Calculated properties

amorphous In-Ga-Zn-O (In:Ga:Zn = 4:1:1), O atom (bonded to 3 In; 2.78 Å from the defect) at an O vacancy (charge +2; the missing O was bonded to 2 In and 1 Ga; nearest metals In at 2.3 Å, Ga at 2.6 Å, In at 2.8 Å, Zn at 3.0 Å and In at 3.8 Å) by r2SCAN meta-GGA (remark: such values missed their lab check; a learned potential made the glass) => ¹⁷O quadrupolar coupling constant C_Q 5.56 MHz, EFG asymmetry parameter η 0.68
amorphous In-Ga-Zn oxide (In:Ga:Zn = 3:1:1), O atom (bonded to 3 In and 1 Ga; 2.77 Å from the defect) at interstitial H (charge -1; as H on metal; nearest metals Zn at 1.6 Å, In at 2.3 Å, In at 2.6 Å, Zn at 3.7 Å and Ga at 3.7 Å) by LAK on r²SCAN geometries (remark: such values missed their lab check; a learned potential made the glass; usually not the lowest form at this charge; includes a lasting rearrangement of the glass) => ¹⁷O quadrupolar coupling constant C_Q -1.57 MHz